V2O5(001) (P2_1/m) covered by BeSe(111)B (F-43m), lattice match 2; r2SCAN+rVV10 with HSE06 band edges; valence offset (film less substrate) 2.34 eV; conduction offset (film less substrate) 2.84 eV
RbAgO(100) (I4/mmm)/CuInS2(103) (I-42d) junction; r2SCAN+rVV10; work of separation 0.878 J/m²; shortest distance across 2.04 Å; interface dipole -2.81 eV
LuS(100) (Fm-3m)/TiN(100) (Fm-3m) junction; r2SCAN+rVV10; work of separation 1.05 J/m²; shortest distance across 2.45 Å; contact potential -0.432 eV
La2SiO5(010) (P2_1/c) covered by Au2O3(100) (Fdd2); r2SCAN+rVV10 with HSE06 band edges; valence offset (film less substrate) 0.183 eV; conduction offset (film less substrate) -3.56 eV
Pm-3m MgAg(100) on P312 SrGeTeO6(11-22); r2SCAN+rVV10; shortest distance across 1.90 Å; interface dipole -0.289 eV
In6S7(101) (P2_1/m) covered by PbTiO3(100) (P4mm); r2SCAN+rVV10 with HSE06 band edges; valence offset (film less substrate) -1.59 eV; conduction offset (film less substrate) 0.562 eV
CaCN2(01-12) (R-3m)/TiO2(110) (P4_2/mnm) junction; r2SCAN+rVV10; work of separation 0.686 J/m²; shortest distance across 1.98 Å; interface dipole -0.813 eV
P63/mmc Ru(10-10) on P63/mmc Os(10-10), fit 2; r2SCAN+rVV10; work of separation 7.77 J/m²; shortest distance across 2.66 Å; contact potential -0.388 eV
Bi2Te2S(0001) (R-3m) covered by SiC(110) (F-43m), lattice match 2; r2SCAN+rVV10 with HSE06 band edges; valence offset (film less substrate) -0.916 eV; conduction offset (film less substrate) 1.07 eV
TbZn(100) (Pm-3m)/YP(100) (Fm-3m) junction; r2SCAN+rVV10; work of separation 1.79 J/m²; shortest distance across 2.76 Å; contact potential -0.928 eV
Ag(100) (Fm-3m)/Ba2PCl(10-14) (R-3m) interface; r2SCAN+rVV10 with HSE06 band edges (remark: this method failed a lab check: a barrier's change between two metals on one substrate); electron barrier 0.439 eV; hole barrier 1.38 eV
R-3m BaNiF6(11-20) on Pnma GeSe(100); r2SCAN+rVV10; work of separation 0.739 J/m²; shortest distance across 1.76 Å; interface dipole 2.23 eV
CdZnTe2(100) (P-4m2) [zincblende (110)]/AlAs(110) (F-43m) junction; r2SCAN+rVV10; work of separation 0.522 J/m²; shortest distance across 2.44 Å; interface dipole 0.0771 eV
Si(100) (Fd-3m) covered by Sr2NI(10-11) (R-3m), lattice match 2; r2SCAN+rVV10 with HSE06 band edges; valence offset (film less substrate) -0.207 eV; conduction offset (film less substrate) 1.48 eV
TiAl3(001) (I4/mmm)/CaCN2(01-12) (R-3m) junction; r2SCAN+rVV10; shortest distance across 2.19 Å; interface dipole 2.07 eV
Cu6Sn5(110) (C2/c)/BN(0001) (P6_3/mmc) interface; r2SCAN+rVV10 with HSE06 band edges (remark: this method failed a lab check: a barrier's change between two metals on one substrate); electron barrier 2.23 eV; hole barrier 3.29 eV